First-principles data

Q: What does SevenNet-0 (machine-learned potential) give for IrNiCu2 [Cm]?
A: The K0 is 189 GPa.

Task: estimate the PET-OMat-S (machine-learned potential) result for hcp Ag [P63/mmc].
Answer: lowest ω_opt(Γ) (< 0 if imaginary) 66.01 cm-1